Simulation summary

Pd Σ5(310) STGB with P segregation by VASP (PBEsol) → boundary energy -0.203 J/m², segregation energy -1.91 eV per solute, segregation energy of the least bound solute -1.91 eV
orthorhombic BaAu in Pnma by PBE → density 8.12 g/cm³, energy above competing phases -48 meV/atom, cohesive energy 3.21 eV/atom, states at Fermi level 0.65 per eV per atom
cubic LaBi in Fm3̄m by r2SCAN+rVV10 → volume 36.4 Å³ per atom
cubic Cs₂NiF₆ in Fm3̄m by r²SCAN → volume 19.6 Å³ per atom
monoclinic Nd₂Ta₂O₇Cl₂ in C2/m by HSE06 (remark: 4f levels left out) → calculated band gap 4.81 eV
rhombohedral La₃AsS₃ in R3c by DD-r2SCANH with spin-orbit coupling → calculated band gap 1.62 eV
monoclinic PtIrCl₇F in C2 by r2SCAN+rVV10 → energy of formation -0.75 eV per atom
cubic Tl₃TaS₄ in I4̄3m by HSE06 → calculated least direct gap 3.27 eV [experimental value: band gap 2.6 eV]
trigonal ThCu₂P₂ in P3̄m1 by r2SCAN+rVV10 → energy of formation -0.87 eV per atom
hexagonal Sr₂CaH₆ in P6̄2m, element: H, temperature: 600, vacancies: 2 by PET-MAD, by classical dynamics → log10 of H's tracer diffusion coefficient (or its upper limit) at 600 K with 2% of its sites empty, in dynamics under a universal potential -6.54 cm²/s, log10 of H's ionic conductivity (or its upper limit) at 600 K with 2% of its sites empty, in dynamics under a universal potential -1.39 S/cm, activation energy of H's diffusion with 2% of its sites empty, in dynamics under a universal potential 0.43 eV
rhombohedral CsLuS₂ in R3̄m by r2SCAN+rVV10 → energy of formation -2.13 eV per atom
40% AlAs-alloyed GaAs:Zn (N_Zn = 10^19 cm⁻³, T_growth = 650 °C, anion share = 0.3) by VASP (PBEsol with hybrid band edges) (remark: in holes, at the solubility limit) → log10 of the doping limit per cm³ 18.33
B2 PdBe by PBE → density 8.47 g/cm³, energy above competing phases -139 meV/atom, cohesive energy 4.30 eV/atom, states at Fermi level 0.49 per eV per atom [experimental value: density 8.54 g/cm³ (X-ray density)]
orthorhombic Ba₂RhIr₃ in Pmna by r²SCAN → energy of formation -0.14 eV per atom
orthorhombic LaAuAl in Pnma by r²SCAN → density 8.67 g/cm³, energy above competing phases 23 meV/atom, cohesive energy 4.44 eV/atom, states at Fermi level 0.82 per eV per atom
La2Ru in I4/mcm by PBE → energy of formation -0.16 eV per atom
marcasite FeTe₂ in Pnnm by HSE06 → calculated least direct gap 1.45 eV
zavaritskite (BiOF) by r2SCAN+rVV10 → energy of formation -2.01 eV per atom
PdS6Cl2 in P21/c by vdW-DF3-opt2 → density 2.49 g/cm³, energy above competing phases 37 meV/atom
Be2(BO3)(OH) in P21, (10-1) surface by r2SCAN+rVV10 → surface energy 0.98 J/m²
TlAlS2 in I4/mcm by r²SCAN → density 5.14 g/cm³, energy above competing phases 39 meV/atom, cohesive energy 3.91 eV/atom
Ti3As2S6 in R-3m by r²SCAN → volume 21.3 Å³ per atom
BaMgPd in P4/nmm by r²SCAN → energy of formation -0.50 eV per atom
La4Ni2CdSn in Pmc21 by r²SCAN → energy of formation -0.48 eV per atom